bare Cu(111) slab, reaction Ru(dmbd)(CO)3 → Ru(dmbd)(CO)2* + CO* (Ru(dmbd)(CO)3 = tricarbonyl(2,3-dimethylbutadiene)ruthenium) at a full inhibitor layer of 3-hexyne (bound by hexyne → C6H9* + ½ H2; 2.7 per nm²), at a gas pressure of 10 Pa, in a 1.48 nm² simulation cell by transition-state theory on optB88-vdW//r²SCAN+rVV10 (remark: not checked against measurements; with estimated vibrations) -> Arrhenius activation energy of the reaction from the adsorbed state (250 °C) 1.81 eV, log10 of the rate constant of the reaction from the adsorbed state in s⁻¹ (250 °C) -6.3, log10 of the reverse rate constant in s⁻¹ (250 °C) 4.5, log10 of the forward rate per site in s⁻¹, ignoring the reverse reaction (250 °C) -14.3